Simulation summary

Compound; Space group; Method; Formation energy [eV/atom]
Co₂Ni₂Pt; R-3m, no. 166; PET-OMat-S (machine-learned potential); 0.04